Calculated properties

formula, case, functional, remark, onset of the O K-edge absorption (where the cross-section reaches 0.25 Mb) [eV], centroid of the O K-edge absorption (over 528 to 548 eV) [eV], peak energy of the O K-edge absorption (1st of 3 peaks) [eV], peak energy of the O K-edge absorption (2nd of 3 peaks) [eV], peak energy of the O K-edge absorption (3rd of 3 peaks) [eV]
amorphous Ga-Zn oxide (Ga:Zn = 1:1), "O atom (neighbours Ga at 1.87 Å (which has 5 O), Zn at 1.94 Å (4 O), Ga at 2.07 Å (5 O), Zn at 2.21 Å (5 O)), defect-free, quenched sample 8, 1 eV broadening, energy scale calibrated to ZnO's measured peak", r2SCAN with a full core hole, such values missed their lab check; a learned potential made the glass, 532.34, 539.11, 534.4, 539.3, 541.4